{"formula": "Y-doped layered hexagonal AlN (16.7% of cation sites, layers held flat)", "case": "clamped to the wurtzite phase's (0001) plane at -3% biaxial strain, one quasi-random Al40Y8N48 cell", "xc": "r²SCAN+rVV10", "mean Bader charge on Al atoms [e]": 2.48, "mean Bader charge on Y atoms [e]": 2.00, "mean Bader charge on N atoms [e]": -2.40}